When LaY3Zn3Ga (R-3m) (R-3m order with 25% unlike pairs) is calculated with r²SCAN, the N(E) within ~0.4 eV of EF is 0.761 states/eV per atom and the total energy with respect to the R3m configuration with 50% unlike-atom pairs is -5.151 meV atom⁻¹.